Simulation summary

Within LAK on r2SCAN geometries, a Ga atom (bonded to 5 O at 1.86 to 2.09 Å) in amorphous gallium-zinc oxide (2:1 Ga:Zn) (defect-free, melt-quenched sample 6) (remark: such values missed their lab check; a learned potential made the glass) is found to have a ⁷¹Ga quadrupole coupling C_Q (eQV_zz/h) of 21.8 MHz.
A Ga atom (bonded to 4 O; 2.70 Å from the defect) at interstitial H (charge +1; as a hydroxyl; nearest metals Ga at 2.4 Å, In at 2.6 Å, Ga at 2.7 Å, Ga at 2.9 Å and Ga at 3.0 Å) in amorphous In-Ga oxide (In:Ga = 1:5) was studied in HSE06 on r2SCAN geometries (remark: such values missed their lab check; a learned potential made the glass), where its ⁷¹Ga quadrupole coupling C_Q (eQV_zz/h) equals 15.0 MHz.
Within r2SCAN, a Ga atom (bonded to 4 O; 3.59 Å from the defect) at an O vacancy holding two H (charge +2; as one H on metal and a hydroxyl; the missing O was bonded to 1 In, 1 Ga and 1 Zn; nearest metals Ga at 2.1 Å, Zn at 2.2 Å, In at 2.7 Å, Ga at 2.8 Å and Zn at 3.1 Å) in amorphous indium gallium zinc oxide with an atomic ratio of In:Ga:Zn = 1:4:1 (remark: such values missed their lab check; a learned potential made the glass) is found to have a ⁷¹Ga quadrupole coupling C_Q (eQV_zz/h) of 15.1 MHz and a quadrupole asymmetry parameter η of 0.89.
A Ga atom (bonded to 4 O at 1.82 to 1.84 Å) in amorphous In-Ga-Zn oxide (In:Ga:Zn = 2:3:1) (defect-free, quenched sample 6) was studied in r2SCAN with semicore states (remark: such values missed their lab check; a learned potential made the glass), where its ⁷¹Ga quadrupole coupling C_Q (eQV_zz/h) equals 20.4 MHz.
A Ga atom (bonded to 4 O at 1.80 to 1.89 Å) (the lower in coupling of 2 such) in amorphous Ga-Zn oxide (Ga:Zn = 5:1) (defect-free, quenched sample 4) was studied in LAK on r2SCAN geometries (remark: such values missed their lab check; a learned potential made the glass), where its ⁷¹Ga quadrupole coupling C_Q (eQV_zz/h) equals 13.4 MHz.
A Ga atom (bonded to 4 O; 3.44 Å from the defect) at an O vacancy holding one H (charge -1; as H on metal; the missing O was bonded to 2 In and 1 Ga; nearest metals In at 1.6 Å, Ga at 1.8 Å, In at 2.5 Å, Ga at 3.1 Å and Ga at 3.3 Å) in amorphous indium-gallium oxide (1:2 In:Ga) was studied in r2SCAN (remark: such values missed their lab check; a learned potential made the glass; metals trap two of the electrons, and in HSE06 such forms are almost never as stable as charge +1), where its ⁷¹Ga quadrupole coupling C_Q (eQV_zz/h) equals 17.1 MHz and its quadrupole asymmetry parameter η equals 0.53.
Within LAK on r2SCAN geometries, a Ga atom (bonded to 4 O; 3.85 Å from the defect) (the higher in coupling of 2 such) at an O vacancy (charge +2; the missing O was bonded to 1 Ga and 3 Zn; nearest metals Ga at 2.1 Å, Zn at 2.7 Å, Zn at 2.8 Å, Zn at 2.9 Å and Ga at 3.2 Å) in amorphous gallium-zinc oxide (1:1 Ga:Zn) (remark: such values missed their lab check; a learned potential made the glass; includes a lasting rearrangement of the glass) is found to have a ⁷¹Ga quadrupole coupling C_Q (eQV_zz/h) of 18.0 MHz.